crystal	space group	case	theory	indium-115 quadrupole coupling constant eQV_zz/h [MHz]	local spin population from Voronoi analysis [electrons]
bixbyite In2O3	Ia-3	Tc on In's site, charge +2, spin 1, on the In site with 6 O at a mean 2.19 Å, about C2 symmetry, nucleus: In with 6 O at 2.12 to 2.31 Å, 3.38 Å from the atom with the most spin, mean of 2 alike	r2SCAN on HSE06 geometries	125	0.009